{"formula": "fluorinated α-Al2O3(0001) with 10.2 F/nm²", "case": "reaction Al(OCH3)3* → Al vacancy + Al(OCH3)3(g) at a top Al atom (originally bonded to 3 F and 3 O), in a rebuilt form of the surface, 1.37 nm² cell", "xc": "ωB97M-V//r2SCAN+rVV10", "remark": "not checked against measurements; the starting site has a lower form; the surface has many rebuilt forms, and lower ones may exist", "energy cost of releasing the etch product from the surface into the gas phase [eV]": 6.89}
{"formula": "non-crystalline HfO2 with 6.7 F atoms per square nanometre", "case": "reaction Hf(C2H5)* + 3 F* → Hf vacancy + HfF3(C2H5)(g) at a top Hf atom (originally bonded to 5 F and 1 O), 1.19 nm² cell", "xc": "ωB97M-V//r2SCAN+rVV10", "remark": "not checked against measurements; one patch of a glass that a learned potential made; the surface is metastable, as it has a lower form", "energy cost of releasing the etch product from the surface into the gas phase [eV]": 4.49}